First-principles data

According to r²SCAN, SmRh2Si2 (space group I4/mmm) (remark: metallic, and in good metals electrons carry most of the heat) has a bulk-to-shear modulus ratio of 1.66, a vl of 5.90 km s⁻¹, a S-wave velocity VS of 3.41 km s⁻¹, an average sound velocity of 3.78 km s⁻¹, a Debye temperature of 441 K and a κL,min of 1.1 W/m-K. At the r²SCAN level, Cr4GaC2S (space group P-6m2) shows a Cr–C nearest-neighbor distance of 2.02 angstrom, a Cr–S nearest-neighbor distance of 2.42 angstrom and a Cr–Ga nearest-neighbor distance of 2.72 angstrom. According to r²SCAN, HfMoAl (space group Pnma) has a Hf 5d partial density of states at the Fermi level per eV per Hf atom of 0.61, a Mo 4d partial density of states at the Fermi level per eV per Mo atom of 0.57 and an Al 3p partial density of states at the Fermi level per eV per Al atom of 0.22. According to r²SCAN, Ti4MoGa3 (space group I4/mmm) has an interband ε2 at 3 eV of 25 and an interband ε2 at 5 eV of 11. According to r²SCAN+rVV10, La2In5Bi5 (space group C2/m) has a 5d orbital population per La atom (occupied states) of 2.2, an EF-referenced center of mass of the occupied La 5d partial DOS of -2.32 eV, a 4f orbital population per La atom (occupied states) of 0.2, an EF-referenced center of mass of the occupied La 4f partial DOS of -1.18 eV, a 5s orbital population per In atom (occupied states) of 1.3 and an EF-referenced center of mass of the occupied In 5s partial DOS of -4.94 eV. According to r²SCAN, LaCoNiAs2 (space group P4/nmm) has an average interband dielectric loss factor ε″ over the 800–2500 nm band of 28. At the r²SCAN level, Nb2VB2 (space group P4/mbm) shows an average partial charge on niobium by Bader partitioning of 1.02 e, an average partial charge on vanadium by Bader partitioning of 0.67 e and an average partial charge on boron by Bader partitioning of -1.36 e. At the r²SCAN level, KPuVO5 (space group C2/c) shows an electron density-of-states effective mass of 3.4 m0, an effective DOS Nc (T = 300 K) of 1.6e+20 cm^-3, an energy separation to the next conduction band of the same spin of 0.16 eV, an energy separation to the opposite-spin conduction band minimum of 0.87 eV, an effective hole mass of 6.7 m0 and a hole DOS effective mass of 11 m0.